{"compound": "RbSi11P3", "space_group": "P2/m", "method": "r2SCAN+rVV10", "formation enthalpy [eV/atom]": -0.14}
{"compound": "sodium", "space_group": "P4_2/mnm", "method": "DFT (r2SCAN)", "formation enthalpy [eV/atom]": 0.01}
{"compound": "MgPdTeO6", "space_group": "P321", "method": "DFT (r2SCAN)", "formation enthalpy [eV/atom]": -1.29}
{"compound": "Pd5Pb", "space_group": "R-3m", "method": "DFT (r2SCAN)", "formation enthalpy [eV/atom]": -0.19}
{"compound": "Ba4AsTe2Br", "space_group": "R-3m", "method": "r2SCAN+rVV10", "formation enthalpy [eV/atom]": -1.89}
{"compound": "Ta3Zn", "space_group": "Pm-3n", "method": "DFT (r2SCAN)", "formation enthalpy [eV/atom]": 0.06}
{"compound": "V7SiO20", "space_group": "P-1", "method": "r2SCAN+U", "formation enthalpy [eV/atom]": -2.27}
{"compound": "La3Y5Al8O24", "space_group": "Pm", "method": "DFT (r2SCAN)", "formation enthalpy [eV/atom]": -3.61}
{"compound": "ScNi3B2", "space_group": "P6/mmm", "method": "DFT (r2SCAN)", "formation enthalpy [eV/atom]": -0.51}
{"compound": "FeAl31O48", "space_group": "P1", "method": "DFT (r2SCAN)", "formation enthalpy [eV/atom]": -3.15}
{"compound": "Y4NiS3", "space_group": "P2/c", "method": "DFT (r2SCAN)", "formation enthalpy [eV/atom]": -1.79}
{"compound": "Ni15VSi8O32", "space_group": "Cm", "method": "r2SCAN+U", "formation enthalpy [eV/atom]": -2.08}
{"compound": "CuHgSBr", "space_group": "P2_1/m", "method": "hybrid DFT (HSE06)", "formation enthalpy [eV/atom]": -0.42}
{"compound": "La2Hf3NTe2", "space_group": "I4/mmm", "method": "DFT (r2SCAN)", "formation enthalpy [eV/atom]": -1.29}
{"compound": "ScMo2N4", "space_group": "P6_3/mmc", "method": "DFT (r2SCAN)", "formation enthalpy [eV/atom]": -0.86}
{"compound": "LiCl·H2O", "space_group": "Pmma", "method": "r2SCAN+rVV10", "formation enthalpy [eV/atom]": -1.51, "lab value": "LiCl(H2O)1 (phase not stated): formation enthalpy -170.31 kcal/mol, or -1.4771 eV/atom (298 K)"}